r2SCAN+rVV10 predicts that a 4-atom Cu cluster on bare monoclinic WO3(001) (lowest heaped or upright form) has a closest Cu···Cu contact within the cluster of 2.30 Å, a distance to the nearest surface O atom of 1.84 Å, a net Bader charge of the cluster of 1.56 e, a net Hirshfeld spin moment of the cluster of 0.0 μ_B and a cluster/support interaction energy with the isolated cluster kept at its adsorbed geometry (positive for attraction) of 6.54 eV.